DFT results

Q: What does PBEsol+D3 give for a neutral P vacancy in ordered InAs<sub>0.25</sub>P<sub>0.75</sub> (space group P-43m) (32-atom cell) (remark: doubtful: the moment doesn't fit the electron count, so bands are partly filled on this k-mesh)?
A: The total spin magnetic moment of the cell is 0.779 μ_B and the maximum local spin moment is 0.029 μ_B.

Task: estimate the r2SCAN+D3(BJ) result for ordered InSe<sub>0.75</sub>S<sub>0.25</sub> (space group P3m1).
Answer: length of lattice vector a 3.984 angstrom and c-axis length 16.79 angstrom

Q: What does DFT-PBEsol give for a Ni dopant on a Co site (site 6 of 7) in Ir<sub>3</sub>Co<sub>7</sub> (space group P3m1) (4.76% Ni)?
A: The length of lattice vector a is 2.599 angstrom, the c-axis length is 20.18 angstrom, the doped-site bond distance d<sub>avg</sub>, averaged over the 12 nearest neighbours is 2.554 angstrom and the change in average atomic volume is 0.102 %.

Q: What does DFT-PBEsol give for Zr3WCo2Si3 (space group Amm2)?
A: The calculated band gap is 0.0 eV.

Task: estimate the DFT-PBEsol result for W<sub>2</sub>MoGeSi<sub>5</sub> (space group Cm).
Answer: DOS within ~0.2 eV of E<sub>F</sub> 0.097 states/eV per atom, Hill shear modulus 188.9 GPa and E<sub>Hill</sub> 441.2 GPa

Q: What does optB88-vdW give for a (110)-oriented surface of Ti<sub>2</sub>AgIn (space group P4mm) (9.3 Å film)?
A: The DOS within ~0.2 eV of E<sub>F</sub> is 1.192 states/eV per atom.

Q: What does DFT-PBEsol give for a (001)-oriented surface of pyrite cobalt disulfide (8.1 Å film)?
A: The avg. NN distance r<sub>NN</sub> is 2.176 angstrom, the z<sub>max</sub> − z<sub>min</sub> of the slab's atomic positions is 6.663 angstrom and the shortest nearest-neighbor distance is 2.148 angstrom.

Task: estimate the DFT-PBEsol result for the (100) surface of NaBiSSe (space group Pmn21) (8.4 Å film).
Answer: CBM depth below vacuum 3.9 eV